Computed values

Pt_2 supported on non-terminated Si(100) with a p(2×2) buckled-dimer structure, lowest form found, including any reaction with the surface by r²SCAN+rVV10 (remark: this method missed its lab check; it reacts with the surface, and a lower structure may well be missing) -> energy per atom relative to the bulk metal 0.18 eV, E_b/n relative to isolated gas-phase atoms (positive = bound) 5.93 eV
Co_2/TiN(111)-Ti (clean surface, Ti-terminated), lowest form found, unreacted with the surface by PBEsol (remark: the same calculation in r2SCAN+rVV10 missed its lab check; includes a change of the slab's own moment; the slab's magnetism may be an artefact; its magnetic state differs between methods) -> energy per atom relative to the bulk metal 0.57 eV, E_b/n relative to isolated gas-phase atoms (positive = bound) 5.25 eV